Calculated properties

At the PBE level, SrSnTi2O6 (P4/mmm) shows a theoretical electronic band gap of 1.56 eV.
According to PBE, HfSn2 (P6222) has a density of states within about 0.2 eV of the Fermi energy of 0.423 states/eV per atom.